FeNi2ZnAl2 (Pm), +2% uniaxial strain along [001], other dimensions held by PBE => DOS near EF (about ±0.4 eV) 0.633 states/eV per atom, spin polarisation near the Fermi level -11.05 %, largest local magnetic moment (spin contribution) 0.899 Bohr magnetons, E(ε) − E(0) 3.871 meV atom⁻¹, uniaxial tensile stress (negative in compression) 5.217 GPa
cubic hafnium(IV) oxide by PBE (remark: doubtful) => formation energy from the elements -3.4 eV per atom; vs measured: HfO2 (monoclinic, P21/c): formation enthalpy -1144.7 kJ/mol (298 K)
monoclinic Bi2As4SeTe8 (Cm, no. 8) by PBE0@PBE => theoretical minimum direct band gap 1.190 eV
pyrophanite (MnTiO3) (R-3), -1.5% biaxial strain in the (0001) plane by PBE => magnetic moment 0.0 μ_B/atom